{"compound": "CaHfTiPt2", "space_group": "I-4m2", "method": "vdW-DF", "N(E) within ~0.2 eV of E_F [states/eV per atom]": 0.670}
{"compound": "HfZr3Pd2", "space_group": "P4mm", "method": "GGA-PBEsol", "lowest Γ-point phonon frequency excluding acoustic modes (imaginary reported as negative) [cm^-1]": 71.83}